crystal, symmetry, functional, shear modulus [GPa], Young's modulus [GPa]
Sc5Si4, P4_12_12, r²SCAN, 62, 154
BaGe7N10, Pc, r²SCAN, 72, 182
MgZrN2, I41/amd, r²SCAN, 143, 345
Bi2Si3O9, P63/m, r2SCAN+rVV10, 49, 118
orthorhombic F6W, -, r2SCAN+rVV10, 10, 25
Pd2CuCd, I4/mmm, r²SCAN, 32, 90
SiVZr, P4/nmm, r2SCAN+D4, 78, 202
AsS3Tl3, R3m, r2SCAN+rVV10, 10, 26
Ba2Ir3O8, R-3m, r²SCAN, 38, 103
MgZrBi, P4/nmm, r²SCAN, 23, 63
BiInS2, Pmc21, r2SCAN+rVV10, 16, 42
CuLaNi4, P-6m2, r²SCAN, 59, 156
Au5Ca4Ge3, P-6m2, r²SCAN, 35, 89
Cu2MgS3SeSi, Cm, r²SCAN, 31, 81
anticotunnite Rb2S, -, r2SCAN+rVV10, 8, 21
pyrochlore Lu2Mn2O7, -, r2SCAN+U, 126, 317